Simulation summary

With DFT-PBE, we obtain for substitutional P on the C site (site 1 of 6) in trigonal NbSiC₂ (P3m1) (1 of 18 replaced) a unit-cell parameter a of 3.255 Å, a lattice constant c of 16.62 Å, a doped-site bond distance d_avg, averaged over the 4 nearest neighbours of 2.247 Å and a relative change in mean atomic volume of 2.874 %.
With DFT (r2SCAN), we obtain for substitutional Al on the Ga site (site 3 of 5) in trigonal Ga₅In₃N₈ (P3m1) (1 of 15 replaced) a unit-cell parameter a of 3.313 Å, a lattice constant c of 21.75 Å, a doped-site bond distance d_avg, averaged over the 4 nearest neighbours of 1.931 Å and a relative change in mean atomic volume of -0.370 %.